Simulation summary

B2GP-PLYP-D3(BJ)//ωB97X-D3(BJ) predicts that gaseous HfH2F2 (name: difluorodihydridohafnium) (remark: not checked against measurements) has a VIE of 11.30 eV, an adiabatic ionisation potential (AIP) for forming the rearranged cation of 9.27 eV, a VEA of 0.10 eV, an adiabatic electron affinity of 0.27 eV and a vertical detachment energy (VDE) of the anion of 0.97 eV.
B2GP-PLYP-D3(BJ)//ωB97X-D3(BJ) gives gaseous SiH2(OSiH3) (name: dihydrido(siloxo)silicon) (remark: not checked against measurements) a VIE of 8.23 eV, an adiabatic ionization energy (AIE) of 6.99 eV, a VEA of 0.60 eV, an adiabatic electron affinity of 1.34 eV and a vertical detachment energy (VDE) of the anion of 2.16 eV.
r2SCAN-D4//ωB97X-D3(BJ) predicts that gaseous Ga(acac)2 (name: bis(acetylacetonato)gallium) (remark: not checked against measurements) has a VIE of 5.03 eV, an adiabatic ionization energy (AIE) of 4.72 eV, a VEA of 0.62 eV, an adiabatic electron affinity (anion optimises to a rearranged structure) of 1.58 eV and a vertical electron detachment energy of the rearranged anion of 3.38 eV.
PBE0-D3(BJ)//ωB97X-D3(BJ) predicts that gaseous Ti(NMe2)2(OH) (name: bis(dimethylamido)(hydroxo)titanium) (remark: not checked against measurements) has a VIE of 6.19 eV and an adiabatic ionization energy (AIE) of 6.02 eV.
ωB97M-V//ωB97X-D3(BJ) predicts that gaseous ZnMe2(SMe2) (name: (dimethyl sulfide)dimethylzinc) (remark: not checked against measurements) has a VIE of 8.73 eV and an adiabatic ionization energy (AIE) of 7.75 eV.
CCSD(T)//ωB97X-D3(BJ) gives gaseous FSO3H (name: fluorosulfonic acid) a VIE of 13.00 eV and an adiabatic ionization energy (AIE) of 12.19 eV.
CCSD(T)//ωB97X-D3(BJ) predicts that gaseous AlMeCl2 (name: dichloro(methyl)aluminium) has a VIE of 11.32 eV and an adiabatic ionization energy (AIE) of 10.26 eV.
ωB97M-V//ωB97X-D3(BJ) predicts that gaseous Rh(iPr-amd)(CO) (name: carbonyl(N,N'-diisopropylacetamidinato)rhodium) (remark: not checked against measurements) has a VIE of 7.01 eV, an adiabatic ionization energy (AIE) of 6.69 eV, a VEA of 0.60 eV and an adiabatic electron affinity of 1.14 eV.
r2SCAN-D4//ωB97X-D3(BJ) gives gaseous GeMe3(NEt2) (name: (diethylamino)trimethylgermane) (remark: not checked against measurements) a VIE of 7.20 eV and an adiabatic ionization energy (AIE) of 6.80 eV.
B2GP-PLYP-D3(BJ)//ωB97X-D3(BJ) predicts that gaseous SiH(NMe2)3 (name: tris(dimethylamino)silane (3DMAS)) (remark: not checked against measurements) has a VIE of 7.60 eV and an adiabatic ionization energy (AIE) of 7.27 eV.
r2SCAN-D4//ωB97X-D3(BJ) predicts that gaseous SiFClBrI (name: bromochlorofluoroiodosilane) (remark: this method's mean absolute error is over its lab check's limit) has a VIE of 9.89 eV.
r2SCAN-D4//ωB97X-D3(BJ) predicts that gaseous GaEtCl (name: chloro(ethyl)gallium) (remark: not checked against measurements) has a VIE of 7.88 eV, an adiabatic ionization energy (AIE) of 6.96 eV, a VEA of 1.21 eV, an adiabatic electron affinity of 1.72 eV and a vertical detachment energy (VDE) of the anion of 2.04 eV.
ωB97M-V//ωB97X-D3(BJ) predicts that gaseous IrCp(CNMe) (name: (cyclopentadienyl)(methyl isocyanide)iridium) (remark: not checked against measurements; a ground state's spin is unsure) has a VIE of 6.15 eV, an adiabatic ionization energy (AIE) of 5.96 eV, a VEA of 0.52 eV and an adiabatic electron affinity of 1.28 eV.
ωB97M-V//ωB97X-D3(BJ) gives gaseous AlCl2(OEt) (name: dichloro(ethoxo)aluminium) (remark: not checked against measurements) a VIE of 10.85 eV, an adiabatic ionization energy (AIE) of 10.00 eV, an adiabatic electron affinity of 0.80 eV and a vertical detachment energy (VDE) of the anion of 2.19 eV.
PBE0-D3(BJ)//ωB97X-D3(BJ) predicts that gaseous IrHF3 (name: trifluorohydridoiridium) (remark: not checked against measurements) has a VIE of 10.80 eV, an adiabatic ionization energy (AIE) of 10.14 eV, a VEA of 2.32 eV, an adiabatic electron affinity of 3.66 eV and a vertical detachment energy (VDE) of the anion of 4.29 eV.
r2SCAN-D4//ωB97X-D3(BJ) predicts that gaseous InH(NMe2) (name: (dimethylamido)hydridoindium) (remark: not checked against measurements) has a VIE of 7.64 eV, an adiabatic ionization energy (AIE) of 6.57 eV, a VEA of 1.06 eV, an adiabatic electron affinity of 1.60 eV and a vertical detachment energy (VDE) of the anion of 1.81 eV.
r2SCAN-D4//ωB97X-D3(BJ) predicts that gaseous Mg(EtCp) (name: (ethylcyclopentadienyl)magnesium) (remark: not checked against measurements) has a VIE of 6.69 eV, an adiabatic ionization energy (AIE) of 6.45 eV, a VEA of 0.61 eV, an adiabatic electron affinity of 0.87 eV and a vertical detachment energy (VDE) of the anion of 1.14 eV.
B2GP-PLYP-D3(BJ)//ωB97X-D3(BJ) gives gaseous PCl2(OiPr) (name: dichloro(isopropoxy)phosphine) (remark: not checked against measurements) a VIE of 9.93 eV, an adiabatic ionization energy (AIE) of 8.99 eV, an adiabatic electron affinity of 0.82 eV and a vertical detachment energy (VDE) of the anion of 3.18 eV.
r2SCAN-D4//ωB97X-D3(BJ) predicts that gaseous SnH2Cl2 (name: dichlorodihydridotin) (remark: not checked against measurements) has a VIE of 10.71 eV, an adiabatic ionization energy (AIE) of 10.44 eV, an adiabatic electron affinity of 1.52 eV and a vertical detachment energy (VDE) of the anion of 3.08 eV.
PBE0-D3(BJ)//ωB97X-D3(BJ) gives gaseous LuMe3 (name: trimethyllutetium) (remark: not checked against measurements) a VIE of 8.25 eV, an adiabatic ionization energy (AIE) of 7.83 eV, a VEA of 0.66 eV, an adiabatic electron affinity of 0.82 eV and a vertical detachment energy (VDE) of the anion of 0.86 eV.
CCSD(T)//ωB97X-D3(BJ) gives gaseous GeCl2(PH3) (name: dichloro(phosphine)germanium) (remark: not checked against measurements) a VIE of 9.31 eV, an adiabatic ionization energy (AIE) of 8.63 eV, an adiabatic EA (anion relaxes to weakly associated fragments) of 1.25 eV and a VDE (anion optimizes to a loose complex of fragments) of 1.80 eV.
CCSD(T)//ωB97X-D3(BJ) gives gaseous ZrF3Cl (name: chlorotrifluorozirconium) a VIE of 12.57 eV.
PBE0-D3(BJ)//ωB97X-D3(BJ) gives gaseous AlBr3(OMe2) (name: tribromo(dimethyl ether)aluminium) (remark: not checked against measurements) a VIE of 9.54 eV, an adiabatic ionization energy (AIE) of 9.17 eV, an adiabatic EA (anion relaxes to weakly associated fragments) of 0.53 eV and a VDE (anion optimizes to a loose complex of fragments) of 2.88 eV.
CCSD(T)//ωB97X-D3(BJ) gives gaseous NiCl2(C2H4) (name: dichloro(ethylene)nickel) (remark: not checked against measurements) a VIE of 10.19 eV, a VEA of 2.62 eV, an adiabatic electron affinity of 2.94 eV and a vertical detachment energy (VDE) of the anion of 3.33 eV.